{"compound": "hexagonal GaN", "system": "complex formed by the N vacancy and a Li substitutional on Ga, charge 0, spin 1/2, about Cs symmetry, nucleus: Ga with 4 N at 1.94 to 1.97 Å, 3.08 Å from the atom with the most spin, mean of 2 alike", "method": "DD-PBE0 on HSE06 geometries", "remark": "this charge is never the stable one", "quadrupole coupling eQVzz/h of ⁶⁹Ga [MHz]": 7.94, "net spin on the atom (in its Voronoi cell) [electrons]": 0.004}